{"compound": "gas-phase abstraction channel Ni(tmeda)Cl₂ + F → Ni(CH₃N(CH₃)CH₂CHN(CH₃)CH₃)Cl₂ + HF", "system": "tmeda: tetramethylethylenediamine", "method": "ωB97X-D3(BJ)", "remark": "spin-contaminated", "Hirshfeld charge on the Ni in the first product [e]": 0.19}